Q: What does rev-vdW-DF2 give for XeF2 on a distorted clean cubic TaN(100) surface (coverage 0.65 per nm², reacted: split into Xe (on Ta) and 2 × F (on Ta), 2 Xe-F bonds opened) (remark: the thin slab distorts; the surface is metastable, as it has a lower form)?
A: The shortest bond from adsorbate F to surface Ta is 1.93 Å.